Simulation summary

formula	symmetry	theory	result
WMo2Br12	P-31m	r2SCAN+U+rVV10	electron effective mass in the ab plane 0.98 m₀
C4H6ClLiN2	Pca2_1	r2SCAN+rVV10	electron effective mass along c 2.7 m₀; me*[100] 4.5 m₀; me* along b 15 m₀
calcium hexafluorotitanate	R-3	r²SCAN	electron effective mass in the ab plane 12 m₀; electron effective mass along c 10 m₀
LiAgH2F8	P-1	r2SCAN+rVV10	electron effective mass me* at 2° from c 4.0 m₀; me* at 8° from b 14 m₀; me* (8° from a*) 16 m₀
Sr3ZnTc2O9	P-3m1	r²SCAN	electron effective mass in the ab plane 2.0 m₀; electron effective mass along c 1.2 m₀
Ba3Sr3Sb2As4	P-62m	r2SCAN+rVV10	electron effective mass in the ab plane 1.1 m₀; electron effective mass along c 0.13 m₀
MgMnV4O12	C2	r2SCAN+U	electron effective mass along c 4.9 m₀; me* (⊥ bc) 28 m₀; me* along b 44 m₀
four-layer Aurivillius strontium bismuth titanate	Cmc2_1	r²SCAN	electron effective mass along c 1.1 m₀; me* along b 1.4 m₀